Relaxed structures from a DFT study of CoAl (Pm-3m); in shear on (110) along [001]

They can include metastable forms, forms that only their symmetry keeps from distorting, and reference structures, such as a clean host or a free molecule. Many lattices were held, and may come from another functional.

The crystal (CoAl), relaxed in r2SCAN with its shear strain held at 1.4% and its other strains free:
{"group": "C2/m", "cell": {"a": 3.989, "b": 3.987, "c": 2.82, "beta": 90.8}, "sites": [["Al", "2d", 0, 0.5, 0.5], ["Co", "2a", 0, 0, 0]]}

The crystal (CoAl), relaxed in r2SCAN with its shear strain held at 3.5% and its other strains free:
{"group": "C2/m", "cell": {"a": 3.997, "b": 3.987, "c": 2.819, "beta": 92.0}, "sites": [["Al", "2d", 0, 0.5, 0.5], ["Co", "2a", 0, 0, 0]]}

The crystal (CoAl), relaxed in r2SCAN with its shear strain held at 7% and its other strains free:
{"group": "C2/m", "cell": {"a": 4.023, "b": 3.983, "c": 2.815, "beta": 93.98}, "sites": [["Al", "2d", 0, 0.5, 0.5], ["Co", "2a", 0, 0, 0]]}

The crystal (CoAl), relaxed in r2SCAN with its shear strain held at 10.5% and its other strains free:
{"group": "C2/m", "cell": {"a": 4.066, "b": 3.979, "c": 2.811, "beta": 95.91}, "sites": [["Al", "2d", 0, 0.5, 0.5], ["Co", "2a", 0, 0, 0]]}

The crystal (CoAl), relaxed in r2SCAN with its shear strain held at 14% and its other strains free:
{"group": "C2/m", "cell": {"a": 4.121, "b": 3.973, "c": 2.805, "beta": 97.79}, "sites": [["Al", "2d", 0, 0.5, 0.5], ["Co", "2a", 0, 0, 0]]}

The crystal (CoAl), relaxed in r2SCAN with its shear strain held at 17.5% and its other strains free:
{"group": "C2/m", "cell": {"a": 4.188, "b": 3.967, "c": 2.8, "beta": 99.59}, "sites": [["Al", "2d", 0, 0.5, 0.5], ["Co", "2a", 0, 0, 0]]}

The crystal (CoAl), relaxed in r2SCAN with its shear strain held at 21% and its other strains free:
{"group": "C2/m", "cell": {"a": 4.264, "b": 3.961, "c": 2.793, "beta": 101.33}, "sites": [["Al", "2d", 0, 0.5, 0.5], ["Co", "2a", 0, 0, 0]]}

The crystal (CoAl), relaxed in r2SCAN with its shear strain held at 24.5% and its other strains free:
{"group": "C2/m", "cell": {"a": 4.346, "b": 3.957, "c": 2.786, "beta": 102.99}, "sites": [["Al", "2d", 0, 0.5, 0.5], ["Co", "2a", 0, 0, 0]]}

The crystal (CoAl), relaxed in r2SCAN with its shear strain held at 31.5% and its other strains free:
{"group": "C2/m", "cell": {"a": 4.523, "b": 3.955, "c": 2.771, "beta": 106.12}, "sites": [["Al", "2d", 0, 0.5, 0.5], ["Co", "2a", 0, 0, 0]]}

The crystal (CoAl), relaxed in r2SCAN with its shear strain held at 35% and its other strains free:
{"group": "C2/m", "cell": {"a": 4.617, "b": 3.959, "c": 2.76, "beta": 107.6}, "sites": [["Al", "2d", 0, 0.5, 0.5], ["Co", "2a", 0, 0, 0]]}

The crystal (CoAl), relaxed in r2SCAN with its shear strain held at 28% and its other strains free:
{"group": "C2/m", "cell": {"a": 4.432, "b": 3.955, "c": 2.779, "beta": 104.59}, "sites": [["Al", "2d", 0, 0.5, 0.5], ["Co", "2a", 0, 0, 0]]}

The crystal (CoAl), relaxed in PBEsol with its shear strain held at 1.4% and its other strains free:
{"group": "C2/m", "cell": {"a": 3.996, "b": 3.994, "c": 2.824, "beta": 90.8}, "sites": [["Al", "2d", 0, 0.5, 0.5], ["Co", "2a", 0, 0, 0]]}

The crystal (CoAl), relaxed in PBEsol with its shear strain held at 3.5% and its other strains free:
{"group": "C2/m", "cell": {"a": 4.004, "b": 3.993, "c": 2.822, "beta": 92.0}, "sites": [["Al", "2d", 0, 0.5, 0.5], ["Co", "2a", 0, 0, 0]]}

The crystal (CoAl), relaxed in PBEsol with its shear strain held at 7% and its other strains free:
{"group": "C2/m", "cell": {"a": 4.032, "b": 3.991, "c": 2.817, "beta": 93.98}, "sites": [["Al", "2d", 0, 0.5, 0.5], ["Co", "2a", 0, 0, 0]]}

The crystal (CoAl), relaxed in PBEsol with its shear strain held at 10.5% and its other strains free:
{"group": "C2/m", "cell": {"a": 4.077, "b": 3.986, "c": 2.811, "beta": 95.9}, "sites": [["Al", "2d", 0, 0.5, 0.5], ["Co", "2a", 0, 0, 0]]}

The crystal (CoAl), relaxed in PBEsol with its shear strain held at 14% and its other strains free:
{"group": "C2/m", "cell": {"a": 4.135, "b": 3.98, "c": 2.805, "beta": 97.77}, "sites": [["Al", "2d", 0, 0.5, 0.5], ["Co", "2a", 0, 0, 0]]}

The crystal (CoAl), relaxed in PBEsol with its shear strain held at 17.5% and its other strains free:
{"group": "C2/m", "cell": {"a": 4.204, "b": 3.974, "c": 2.798, "beta": 99.57}, "sites": [["Al", "2d", 0, 0.5, 0.5], ["Co", "2a", 0, 0, 0]]}

The crystal (CoAl), relaxed in PBEsol with its shear strain held at 21% and its other strains free:
{"group": "C2/m", "cell": {"a": 4.282, "b": 3.968, "c": 2.791, "beta": 101.3}, "sites": [["Al", "2d", 0, 0.5, 0.5], ["Co", "2a", 0, 0, 0]]}

The crystal (CoAl), relaxed in PBEsol with its shear strain held at 24.5% and its other strains free:
{"group": "C2/m", "cell": {"a": 4.365, "b": 3.963, "c": 2.784, "beta": 102.95}, "sites": [["Al", "2d", 0, 0.5, 0.5], ["Co", "2a", 0, 0, 0]]}

The crystal (CoAl), relaxed in PBEsol with its shear strain held at 31.5% and its other strains free:
{"group": "C2/m", "cell": {"a": 4.546, "b": 3.962, "c": 2.767, "beta": 106.06}, "sites": [["Al", "2d", 0, 0.5, 0.5], ["Co", "2a", 0, 0, 0]]}

The crystal (CoAl), relaxed in PBEsol with its shear strain held at 35% and its other strains free:
{"group": "C2/m", "cell": {"a": 4.638, "b": 3.964, "c": 2.758, "beta": 107.54}, "sites": [["Al", "2d", 0, 0.5, 0.5], ["Co", "2a", 0, 0, 0]]}

The crystal (CoAl), relaxed in PBEsol with its shear strain held at 28% and its other strains free:
{"group": "C2/m", "cell": {"a": 4.454, "b": 3.962, "c": 2.776, "beta": 104.54}, "sites": [["Al", "2d", 0, 0.5, 0.5], ["Co", "2a", 0, 0, 0]]}

The crystal (CoAl), relaxed in RPBE with its shear strain held at 1.4% and its other strains free:
{"group": "C2/m", "cell": {"a": 4.065, "b": 4.063, "c": 2.873, "beta": 90.8}, "sites": [["Al", "2d", 0, 0.5, 0.5], ["Co", "2a", 0, 0, 0]]}

The crystal (CoAl), relaxed in RPBE with its shear strain held at 3.5% and its other strains free:
{"group": "C2/m", "cell": {"a": 4.073, "b": 4.062, "c": 2.871, "beta": 92.0}, "sites": [["Al", "2d", 0, 0.5, 0.5], ["Co", "2a", 0, 0, 0]]}

The crystal (CoAl), relaxed in RPBE with its shear strain held at 7% and its other strains free:
{"group": "C2/m", "cell": {"a": 4.103, "b": 4.06, "c": 2.866, "beta": 93.97}, "sites": [["Al", "2d", 0, 0.5, 0.5], ["Co", "2a", 0, 0, 0]]}

The crystal (CoAl), relaxed in RPBE with its shear strain held at 10.5% and its other strains free:
{"group": "C2/m", "cell": {"a": 4.149, "b": 4.056, "c": 2.86, "beta": 95.9}, "sites": [["Al", "2d", 0, 0.5, 0.5], ["Co", "2a", 0, 0, 0]]}

The crystal (CoAl), relaxed in RPBE with its shear strain held at 14% and its other strains free:
{"group": "C2/m", "cell": {"a": 4.208, "b": 4.049, "c": 2.855, "beta": 97.77}, "sites": [["Al", "2d", 0, 0.5, 0.5], ["Co", "2a", 0, 0, 0]]}

The crystal (CoAl), relaxed in RPBE with its shear strain held at 17.5% and its other strains free:
{"group": "C2/m", "cell": {"a": 4.279, "b": 4.043, "c": 2.848, "beta": 99.57}, "sites": [["Al", "2d", 0, 0.5, 0.5], ["Co", "2a", 0, 0, 0]]}

The crystal (CoAl), relaxed in RPBE with its shear strain held at 21% and its other strains free:
{"group": "C2/m", "cell": {"a": 4.358, "b": 4.037, "c": 2.841, "beta": 101.29}, "sites": [["Al", "2d", 0, 0.5, 0.5], ["Co", "2a", 0, 0, 0]]}

The crystal (CoAl), relaxed in RPBE with its shear strain held at 24.5% and its other strains free:
{"group": "C2/m", "cell": {"a": 4.444, "b": 4.032, "c": 2.835, "beta": 102.94}, "sites": [["Al", "2d", 0, 0.5, 0.5], ["Co", "2a", 0, 0, 0]]}

The crystal (CoAl), relaxed in RPBE with its shear strain held at 31.5% and its other strains free:
{"group": "C2/m", "cell": {"a": 4.63, "b": 4.031, "c": 2.82, "beta": 106.05}, "sites": [["Al", "2d", 0, 0.5, 0.5], ["Co", "2a", 0, 0, 0]]}

The crystal (CoAl), relaxed in RPBE with its shear strain held at 28% and its other strains free:
{"group": "C2/m", "cell": {"a": 4.535, "b": 4.03, "c": 2.828, "beta": 104.53}, "sites": [["Al", "2d", 0, 0.5, 0.5], ["Co", "2a", 0, 0, 0]]}
